First-principles data

crystal; case; functional; remark; result
clean (100) surface of germanium with p(2×2) ordering of buckled dimers; "Zr atom (in Cl3Zr; bonded to 3 Cl, and to 3 Ge of the surface) of the adsorbed product of the step ZrCl4 → ZrCl3* + Cl*, at a coverage of 0.78/nm²"; r²SCAN+rVV10; the product may have lower forms; "shortest bond length Zr-Cl 2.34 Å; longest bond length Zr-Cl 2.72 Å; shortest bond length Zr-Ge (to the surface) 2.70 Å; longest bond length Zr-Ge (to the surface) 3.23 Å; height above the adsorbate-free surface's top heavy atom 1.5 Å"
CuAu-I GaAlAs2; Re_Al defect, ordered alloy; r2SCAN meta-GGA; -; "distance from the Re atom to its nearest neighbour, As (charge +2) 2.40 Å; displacement of the Re atom from the lattice site (charge +2) 0.03 Å; distance from the Re atom to its nearest neighbour, As (charge +1) 2.41 Å; displacement of the Re atom from the lattice site (charge +1) 0.03 Å; distance from the Re atom to its nearest neighbour, As (charge 0) 2.40 Å; displacement of the Re atom from the lattice site (charge 0) 0.02 Å"